We ran CHGNet 0.3.0 (machine-learned potential) on hexagonal CaMg9Co2 (space group P6/mmm) (ε_[1-100] = +0.8%, uniaxial) and found that its energy relative to the unstrained cell is 0.133 meV/atom and its uniaxial stress, positive in tension is 0.230 GPa.
We ran PET-OMat-S (machine-learned potential) on tetragonal Pr2CuO4 (space group I4/mmm) (sheared by +2.4% between the [100] and [001] axes) and found that its energy relative to the unstrained cell is 0.894 meV/atom and its shear stress is 0.831 GPa.
When monoclinic SnSi2O6 (space group C2) (sheared by +3.6% between the [001] and [010] axes) is calculated with GGA-PBE, the energy relative to the unstrained cell is 1.105 meV/atom and the shear stress is 0.713 GPa.
We ran PBE+D3 on tetragonal ordered Sn0.5Si0.5C (space group P-4m2) ((110)-plane biaxial strain: +3%, cell clamped out of plane) (remark: doubtful) and found that its energy relative to the unstrained cell is 27.51 meV/atom and its mean in-plane stress, positive in tension is 10.61 GPa.
We ran DFT-LDA on a sheet of SnSiS2Se2 (+1.5% biaxial strain in its plane) and found that its energy relative to the unstrained cell is 5.470 meV/atom and its mean in-plane stress, positive in tension is 1.535 N/m.
We ran GGA-PBEsol on orthorhombic AuBiNb2O6 (space group Pmm2) (-4.5% (100) biaxial strain) and found that its energy relative to the unstrained cell is 25.36 meV/atom and its mean in-plane stress, positive in tension is -7.328 GPa.
We ran PET-OMAD-S (machine-learned potential) on Ag3VO4 (space group P-1) (+3% biaxial strain in the (001) plane, other dimensions held) and found that its energy relative to the unstrained cell is 9.049 meV/atom and its mean in-plane stress, positive in tension is 2.973 GPa.
When rhombohedral ordered In0.4Ga0.6P (space group R3m) (-0.75% (0001) biaxial strain) is calculated with GFN1-xTB (tight binding), the energy relative to the unstrained cell is 1.182 meV/atom and the mean in-plane stress, positive in tension is -1.069 GPa.
We ran GGA-PBEsol on tetragonal Pb2AlTaO6 (space group P4/mmm) (sheared by +3% between the [001] and [110] axes) and found that its energy relative to the unstrained cell is 3.717 meV/atom and its shear stress is 3.261 GPa.
We ran r²SCAN on GeC5Si2 (space group Cm) (+2% uniaxial strain along [100]) and found that its energy relative to the unstrained cell is 6.834 meV/atom and its uniaxial stress, positive in tension is 11.51 GPa.
When orthorhombic SnO (space group Pmn2_1) (sheared by +3.6% between the [001] and [100] axes) is calculated with PET-MAD-S 1.6+D3(BJ) (machine-learned potential), the energy relative to the unstrained cell is 2.018 meV/atom and the shear stress is 0.973 GPa.
When trigonal Sc2AlN3 (space group P-3m1) (+2% strain along [11-20], no Poisson relaxation) is calculated with GGA-PBEsol, the energy relative to the unstrained cell is 5.320 meV/atom and the uniaxial stress, positive in tension is 8.438 GPa.
When tetragonal RuCuAl4 (space group I422) (+1% strain along [110], no Poisson relaxation) is calculated with SevenNet-l3i5 (machine-learned potential), the energy relative to the unstrained cell is 0.771 meV/atom and the uniaxial stress, positive in tension is 1.581 GPa.
We ran optB88-vdW on hexagonal ordered W0.25Mo0.75S2 (space group P-6m2) (-0.8% (0001) biaxial strain) (remark: doubtful: it includes the strain energy of another functional's geometry) and found that its energy relative to the unstrained cell is -1.253 meV/atom.
We ran PET-MAD-S 1.6+D3(BJ) (machine-learned potential) on orthorhombic TaIrS4 (space group Pmn2_1) (-0.8% (001) biaxial strain) and found that its energy relative to the unstrained cell is 0.953 meV/atom and its mean in-plane stress, positive in tension is -0.792 GPa.
We ran MACE-MPA-0+D3(BJ) (machine-learned potential) on wurtzite MgTe (space group P6_3mc) (+0.75% (0001) biaxial strain) and found that its energy relative to the unstrained cell is 0.812 meV/atom and its mean in-plane stress, positive in tension is 0.518 GPa.
When beta-LiGaO2 (ε_[010] = -1%, uniaxial) is calculated with MACE-MPA-0+D3(BJ) (machine-learned potential), the energy relative to the unstrained cell is 0.379 meV/atom and the uniaxial stress, positive in tension is -1.122 GPa.
When LaYAl2O6 (space group I-42m) (-1% uniaxial strain along [001]) is calculated with SevenNet-l3i5 (machine-learned potential), the energy relative to the unstrained cell is 0.840 meV/atom and the uniaxial stress, positive in tension is -2.499 GPa.
When Y3Sc2GaN6 (space group P3m1) (-0.8% biaxial strain in the (11-20) plane) is calculated with GGA-PBEsol, the energy relative to the unstrained cell is 1.909 meV/atom and the mean in-plane stress, positive in tension is -3.008 GPa.
We ran GGA-PBEsol on tetragonal PbAlS2F (space group P4/mmm) (sheared by +2.25% between the [001] and [100] axes) and found that its energy relative to the unstrained cell is 1.450 meV/atom and its shear stress is 1.199 GPa.
When hexagonal La2O2S (+2.4% strain along [0001], no Poisson relaxation) is calculated with MACE-MPA-0 (machine-learned potential), the energy relative to the unstrained cell is 5.914 meV/atom and the uniaxial stress, positive in tension is 3.932 GPa.
We ran DFT-LDA on a nanosheet of ordered PbS0.5Se0.5 (in-plane uniaxial ε = -1%, ⊥ shortest lattice translation) (remark: doubtful: it includes the strain energy of another functional's geometry) and found that its energy relative to the unstrained cell is -3.077 meV/atom.
When cubic ordered Ge0.125Si0.875 (space group P-43m) (ε_[111] = +2%, uniaxial) is calculated with GFN1-xTB (tight binding), the energy relative to the unstrained cell is 3.702 meV/atom and the uniaxial stress, positive in tension is 2.636 GPa.
We ran SevenNet-0+D3(BJ) (machine-learned potential) on rhombohedral Li8PbO6 (space group R-3) (ε_[0001] = +0.8%, uniaxial) and found that its energy relative to the unstrained cell is 0.216 meV/atom and its uniaxial stress, positive in tension is 0.973 GPa.